wurtzite aluminum nitride, +3% shear strain between [1-100] and [11-20] by HSEsol (remark: doubtful: the result may have an error that comes from the set-up or the analysis) => direction-averaged hole mass m$_{h}$ (harmonic mean) 0.674 mₑ
Zn$_{6}$MgTe$_{7}$ (space group No. 160), +1.5% biaxial strain in the (11-20) plane by r2SCAN => direction-averaged hole mass m$_{h}$ (harmonic mean) 0.270 mₑ, ΔE vs. the undeformed cell 3.608 meV/atom, mean biaxial stress (tension positive) 1.364 GPa
ZnHgMgTe$_{3}$ (space group No. 44), +3.6% shear strain between [010] and [001] by vdW-DF-C09 => direction-averaged hole mass m$_{h}$ (harmonic mean) 0.197 mₑ
ordered Hf$_{0.5}$Zr$_{0.5}$Mo$_{2}$O$_{8}$ (space group No. 5) by WC (remark: doubtful) => direction-averaged hole mass m$_{h}$ (harmonic mean) 2.112 mₑ
TlH2N (space group P21/m), +1.5% biaxial strain in the (001) plane by r²SCAN-L (remark: doubtful: a label or description may not fit the structure that was computed) => direction-averaged hole mass m$_{h}$ (harmonic mean) 0.826 mₑ
ZrMgLi$_{2}$SeS$_{3}$ (space group No. 6) by TASK => direction-averaged hole mass m$_{h}$ (harmonic mean) 0.746 mₑ
ordered SrAl$_{1.5}$Ga$_{0.5}$Se$_{4}$ (space group No. 6), on the lattice of Ba2Al3GaSe8 by r2SCAN => direction-averaged hole mass m$_{h}$ (harmonic mean) 0.768 mₑ
moganite (silica), -0.8% biaxial strain in the (010) plane by r2SCAN => direction-averaged hole mass m$_{h}$ (harmonic mean) 3.131 mₑ, ΔE vs. the undeformed cell 0.794 meV/atom, mean biaxial stress (tension positive) -0.754 GPa
C$_{5}$H$_{8}$N$_{4}$O$_{4}$ (space group No. 9) by LDA => direction-averaged hole mass m$_{h}$ (harmonic mean) 3.237 mₑ
Ca$_{2}$NF (calcium nitride fluoride) (space group No. 227) by PBEsol (remark: doubtful) => direction-averaged hole mass m$_{h}$ (harmonic mean) 2.930 mₑ
CH$_{3}$Cl (space group No. 14), at 4 GPa by rVV10 (remark: doubtful) => direction-averaged hole mass m$_{h}$ (harmonic mean) 1.970 mₑ
C$_{3}$H$_{5}$N$_{3}$O$_{8}$ (space group No. 36), -0.5% biaxial strain in the (001) plane by r²SCAN+D3(BJ) (remark: doubtful) => direction-averaged hole mass m$_{h}$ (harmonic mean) 5.915 mₑ
CsAuBr2 (space group P4/nmm) by mTASK => direction-averaged hole mass m$_{h}$ (harmonic mean) 1.364 mₑ
LiYTi2O6 (space group R3), +1% uniaxial strain along [11-20] by PBEsol (remark: doubtful) => direction-averaged hole mass m$_{h}$ (harmonic mean) 6.823 mₑ
ordered BaZr$_{0.75}$Ti$_{0.25}$O$_{3}$ (space group No. 123), at 6 GPa by PBEsol (remark: doubtful) => direction-averaged hole mass m$_{h}$ (harmonic mean) 1.347 mₑ
GaScB$_{2}$O$_{6}$ (space group No. 148) by r2SCAN => direction-averaged hole mass m$_{h}$ (harmonic mean) 2.094 mₑ
Al$_{4}$Au$_{3}$AgO$_{8}$ (space group No. 44) by mBJ (remark: doubtful) => direction-averaged hole mass m$_{h}$ (harmonic mean) 0.589 mₑ
scheelite-type zirconium germanate, +4.5% shear strain between [100] and [001] by PBEsol (remark: doubtful) => direction-averaged hole mass m$_{h}$ (harmonic mean) 1.380 mₑ
C$_{20}$H$_{17}$N$_{3}$O$_{3}$ (space group No. 1), at 1.5 GPa by HSE06+D3(BJ) (remark: doubtful) => direction-averaged hole mass m$_{h}$ (harmonic mean) 3.166 mₑ
CH$_{2}$ClI (space group No. 33), at 4 GPa by r²SCAN+D4 => direction-averaged hole mass m$_{h}$ (harmonic mean) 1.291 mₑ
Co$_{5}$V$_{4}$Sb$_{5}$ (space group No. 82) by r2SCAN => direction-averaged hole mass m$_{h}$ (harmonic mean) 1.622 mₑ
AuCsSe$_{2}$ (space group No. 127), at 2 GPa by r2SCAN => direction-averaged hole mass m$_{h}$ (harmonic mean) 0.945 mₑ
AgCdF3 (space group Pm-3m) by r²SCAN+SOC (remark: doubtful) => direction-averaged hole mass m$_{h}$ (harmonic mean) 0.985 mₑ
ordered Ga$_{0.2}$Al$_{0.8}$As$_{0.2}$Sb$_{0.8}$ (space group No. 44), at 1 GPa by PBEsol => direction-averaged hole mass m$_{h}$ (harmonic mean) 0.157 mₑ
CS2 (space group P42/mnm), +2.25% biaxial strain in the (001) plane, other dimensions held by HSE06+D3 (remark: doubtful) => direction-averaged hole mass m$_{h}$ (harmonic mean) 1.265 mₑ
CH$_{7}$In$_{3}$O (space group No. 2) by r²SCAN+D3(BJ) => direction-averaged hole mass m$_{h}$ (harmonic mean) 1.178 mₑ
Al$_{6}$AsP$_{5}$ (space group No. 8), -2% uniaxial strain along [001] by PBEsol => direction-averaged hole mass m$_{h}$ (harmonic mean) 0.345 mₑ, ΔE vs. the undeformed cell 3.157 meV/atom, tension-positive uniaxial stress -2.371 GPa
Y$_{2}$SrSe$_{4}$ (space group No. 10) by PBEsol => direction-averaged hole mass m$_{h}$ (harmonic mean) 0.460 mₑ, shear modulus (VRH average) 27.49 GPa, E$_{Hill}$ 68.03 GPa, polycrystalline Poisson's ratio ν (Hill average) 0.237, aggregate compressional wave velocity V$_{P}$ 4.114 km s⁻¹
Hf3SnS7Se (space group P3m1) by r²SCAN+D3(BJ) => direction-averaged hole mass m$_{h}$ (harmonic mean) 0.333 mₑ, median optical excitation energy 5.235 eV
GaCdInF$_{6}$ (space group No. 149) by PBEsol => direction-averaged hole mass m$_{h}$ (harmonic mean) 1.240 mₑ, median optical excitation energy 6.592 eV
C$_{3}$H$_{3}$BrO$_{2}$ (space group No. 36), at 3 GPa by rVV10 => direction-averaged hole mass m$_{h}$ (harmonic mean) 3.090 mₑ, median optical excitation energy 7.546 eV
C$_{7}$H$_{8}$Cl$_{2}$O$_{4}$ (space group No. 5), at 2 GPa by r²SCAN+D3(BJ) (remark: doubtful: two programs disagree under rVV10) => direction-averaged hole mass m$_{h}$ (harmonic mean) 7.674 mₑ